When Sc27NaSb6N24 [No. 157] (face: (2 -1 8)) is calculated with DFT (PBEsol), the {2−18} Wulff area fraction is 35 %.